Simulation summary

We ran r2SCAN on K3InF7 (Cm) and found that its distance to the valence top of the other spin is 0.01 eV. When lithium calcium fluoride (LiCa₄F₁₀) (C2/m, No. 12) is calculated with r2SCAN, the distance to the valence top of the other spin is 0.08 eV.